Simulation summary

HfZr2N3 in P-3m1
functional: r2SCAN
D$_{calc}$: 9.36 g/cm³
ΔE vs. competing phases: 40 meV/atom
atomisation energy per atom: 7.28 eV per atom
N(E$_{F}$): 0.32 per eV per atom

YPd$_{3}$S$_{4}$ in Pm$\bar{3}$n
functional: r2SCAN
D$_{calc}$: 6.00 g/cm³
ΔE vs. competing phases: 4 meV/atom
atomisation energy per atom: 4.58 eV per atom
N(E$_{F}$): 0.42 per eV per atom

zircon-type ErCrO$_{4}$
functional: r2SCAN+U
shear modulus: 55 GPa
Young modulus: 146 GPa

MgCdZn$_{2}$O$_{4}$ in I$\bar{4}$2m
functional: r2SCAN
LTC in the direction of easiest heat flow at 300 K from the phonon Boltzmann equation at the r2SCAN level: 15.46 W/mK